First-principles data

r²SCAN+rVV10 gives Cl-site P in free-standing BiOCl single layer (remark: the same atoms are lower as another defect; one charge is never the lowest in HSE06 (negative U); such values missed their lab check) a charge-state transition level (0/-1) referenced to the VBM of 1.56 eV, a charge-state transition level (0/-1) under the CBM of 1.63 eV and a (0/-1) transition level referenced to vacuum of -6.15 eV.
r²SCAN with HSE06 band edges + a hydrogenic model with r²SCAN's band mass predicts that a lanthanum substitutional on magnesium (LaMg) in MgZnO2 (space group Pmc21) (alloy with ordered site occupancies) (remark: less sure for a partly filled d or f shell; the host's gap may be too narrow; this method missed its lab check) has a charge-state transition level (+1/0) referenced to the VBM of 3.78 eV and a charge-state transition level (+1/0) under the CBM of 0.08 eV.
rev-vdW-DF2 predicts that a vacancy of Pt beside an adatom of H in free-standing monolayer 1T-PtSe2 (remark: an unsure charge correction; such values missed their lab check) has a charge-state transition level (-1/-2) referenced to the VBM of 2.02 eV, a charge-state transition level (-1/-2) under the CBM of -0.72 eV and a (-1/-2) transition level referenced to vacuum of -3.84 eV.
DD-PBE0 on r²SCAN geometries gives an extra Ca atom in borosilicate glass with four B to 15 Si (mean over cells' lowest sites) (remark: not checked against measurements; the glass is a bond-switching model) a charge-state transition level (+2/0) referenced to the VBM of 6.45 eV.
DD-RSH-CAM gives carbon in an interstitial position (C_i) in Zn4SeS3 (space group P-43m) (alloy with ordered site occupancies) (remark: a lower state may be missing; a charge may not be stable; this method missed its lab check) a charge-state transition level (+4/+3) referenced to the VBM of 0.13 eV, a charge-state transition level (+4/+3) under the CBM of 3.58 eV, a charge-state transition level (+3/+2) referenced to the VBM of 0.68 eV, a charge-state transition level (+3/+2) under the CBM of 3.02 eV, a charge-state transition level (+2/+1) referenced to the VBM of 0.81 eV and a charge-state transition level (+2/+1) under the CBM of 2.90 eV.
r2SCAN meta-GGA predicts that the tantalum–scandium complex (TaHf–ScHf) in HfZrO4 (space group Pc) (ordered alloy, lowest-energy configuration for each charge state) (remark: not checked against measurements) has a charge-state transition level (0/-1) referenced to the VBM of 4.09 eV, a pressure coefficient of ε(0/-1) − EV of 15 meV/GPa and a pressure coefficient of the (0/-1) transition level relative to the conduction band, as depth below the CBM of -2 meV/GPa.
DD-r²SCAN gives the tantalum–nitrogen complex (TaHf–NO) in ferroelectric orthorhombic HfO2 (most stable geometry for each charge state) (remark: its two charges lie on unlike sites or axes; not checked against measurements) a charge-state transition level (+1/0) referenced to the VBM of 2.12 eV, a pressure coefficient of ε(+1/0) − EV of 2 meV/GPa and a pressure coefficient of the (+1/0) transition level relative to the conduction band, as depth below the CBM of 9 meV/GPa.
HISS predicts that the phosphorus–boron complex (PSi–BSi) in alpha-quartz SiO2 (space group P3221) (total spin moment of 1 μB in the -1 charge state and 0 μB in the -2 charge state, with a metastable structure in the -1 charge state) (remark: one charge is never the lowest (negative U); the pair isn't bound at some charges; this method missed its lab check) has a charge-state transition level (-1/-2) referenced to the VBM of 6.66 eV and a charge-state transition level (-1/-2) under the CBM of 2.32 eV.
G0W0@r²SCAN + r²SCAN relaxation energies gives interstitial Pt in α-quartz GeO2 (space group P3121) (remark: a lower state may be missing; spin-orbit coupling matters here, and is left out; less sure for a partly filled d or f shell; an unsure finite-size correction; a charge may not be stable; the host's gap may be too narrow; not converged with the cell's size; not checked against measurements) a charge-state transition level (+2/+1) referenced to the VBM of 3.50 eV.
G0W0@r²SCAN + r²SCAN relaxation energies predicts that a niobium substitutional on tantalum (NbTa) in ferroelectric LiTaO3 (remark: less sure for a partly filled d or f shell; the host's gap is unsure; not converged with the cell's size; not checked against measurements) has a charge-state transition level (0/-1) referenced to the VBM of 5.24 eV.
HISS predicts that the carbon–boron complex (CSi–BSi) in beta-Si3N4 (space group P63/m) (total spin moment of 1 μB in the 0 charge state and 0 μB in the -1 charge state, with a metastable structure in the 0 charge state) (remark: the pair isn't bound at some charges; this method missed its lab check) has a charge-state transition level (0/-1) referenced to the VBM of 1.26 eV and a charge-state transition level (0/-1) under the CBM of 5.37 eV.
DD-r²SCAN predicts that the carbon–boron complex (CSi–BSi) in zincblende SiC (most stable geometry for each charge state) (remark: not checked against measurements) has a charge-state transition level (+1/0) referenced to the VBM of 0.44 eV, a pressure coefficient of ε(+1/0) − EV of -5 meV/GPa and a pressure coefficient of the (+1/0) transition level relative to the conduction band, as depth below the CBM of 3 meV/GPa.
r2SCAN meta-GGA predicts that the sodium–gold complex (Na_i–Au_Si) in c-Si (most stable geometry for each charge state) (remark: the spin is unsure) has a charge-state transition level (+1/0) referenced to the VBM of 0.16 eV, a pressure coefficient of ε(+1/0) − EV of -5 meV/GPa and a pressure coefficient of the (+1/0) transition level relative to the conduction band, as depth below the CBM of -13 meV/GPa.
r2SCAN meta-GGA gives the yttrium–chlorine complex (YZr–ClO) in m-ZrO2 (most stable geometry for each charge state) (remark: not checked against measurements) a charge-state transition level (0/-1) referenced to the VBM of 4.14 eV, a pressure coefficient of ε(0/-1) − EV of 19 meV/GPa and a pressure coefficient of the (0/-1) transition level relative to the conduction band, as depth below the CBM of -19 meV/GPa.
DD-r²SCAN predicts that the nitrogen–magnesium complex (NO–MgAl) in alpha-Al2O3 (space group R-3c) (most stable geometry for each charge state) (remark: not checked against measurements) has a charge-state transition level (+1/0) referenced to the VBM of 2.37 eV, a pressure coefficient of ε(+1/0) − EV of -6 meV/GPa and a pressure coefficient of the (+1/0) transition level relative to the conduction band, as depth below the CBM of 56 meV/GPa.